First-principles data

## Li3As (Fm-3m), neutral As vacancy, 64-atom cell
DFT-LDA results
remark: doubtful
computed largest energy gap near the Fermi level: 0.995 eV

## orthorhombic B4Co3FeNi4 (Amm2)
r2SCAN meta-GGA results
average distance d_avg from Co to the 15 nearest atoms: 2.456 Å

## orthorhombic N2TiW2Zr (Amm2)
PET-MAD-S 1.6 (machine-learned potential) results
cell volume per atom: 13.0 A^3/atom

## hexagonal ordered Ta0.5Nb0.5C (P-6m2), (11-20) facet, film thickness 11.0 Å
DFT-LDA results
work function Φ: 4.25 eV

## CoFe2, slab model of the (010) surface, thickness ≈ 8 Å, indexed as {110} in the underlying cubic cell, Ru substituted for the outermost Fe
DFT (PBEsol) results
DOS near EF (about ±0.2 eV): 1.309 states/eV per atom
spin polarization around the Fermi energy: -8.17 %
highest spin moment of any atom: 2.332 μB

## monoclinic ordered Ge1.5Si1.5N4 (C2)
MACE-MPA-0 (machine-learned potential) results
cell volume per atom: 10.7 A^3/atom

## rhombohedral InSbTe3 (R3m), nanosheet, 3L
PBE+D3(BJ) results
remark: doubtful
DOS near EF (about ±0.2 eV): 0.150 states/eV per atom

## hexagonal lutetium monotelluride (P6_3/mmc), (10-10) facet, film thickness 10.4 Å
DFT (PBE) results
computed band gap: 0.00 eV

## trigonal C2NbSi (P3m1)
DFT (PBEsol) results
DOS near EF (about ±0.4 eV): 0.222 states/eV per atom

## orthorhombic ordered Hf0.5Zr0.5N (Pmmn), (100) facet, film thickness 4.7 Å
DFT (PBEsol) results
work function Φ: 3.74 eV

## rhombohedral MgO6Sn2Zn (R3)
SevenNet-0 (machine-learned potential) results
cell volume per atom: 11.8 A^3/atom

## rhombohedral CdMgSSe (R3m), (11-20) facet, film thickness 8.3 Å
HSE06 hybrid DFT results
computed lowest direct band-gap energy E_dir: 3.238 eV